Computed values

Formula  Symmetry  System  Functional  Surface energy σ [J/m^2]
AuCuSn8  C222  (010) surface, 11.6 Å film  DFT (PBEsol)  0.43
TiSnO4  No. 109  (110) surface, film thickness 7.1 Å  DFT (PBE)  0.81
ZnHgSSe  No. 156  (11-20) surface, film thickness 6.0 Å  PET-OMAD-S (machine-learned potential)  0.21
β-FeB  Pnma  (001) surface, 5.9 Å film  DFT (PBEsol)  3.23